Calculated properties

Q: What does ωB97M-V//r²SCAN+rVV10 give for the reaction Zr* + N2H4(g) → Zr(N2H4)* at a top Zr atom (originally bonded to 6 F; already out on the surface, 6.4 Å from its lattice site) on m-ZrO<sub>2</sub>(-111) fluorinated to 18.0 F per nm² (with surface reconstruction, 1.33 nm² surface cell) (remark: not checked against measurements; a state may be metastable; includes a rearrangement of the surface; the surface has many rebuilt forms, and lower ones may exist; the surface is metastable, as it has a lower form)?
A: The ΔE of ligand uptake is -1.49 eV.

Q: What does RPBE//r²SCAN+rVV10 give for the reaction Al* + NH3(g) → Al(NH3)* at a top Al atom (originally bonded to 6 F) on 6-coordinate surface site on α-AlF<sub>3</sub>(01-12) (in-plane supercell area: 1.92 nm2) (remark: not checked against measurements; a state may be metastable)?
A: The ΔE of ligand uptake is -1.16 eV.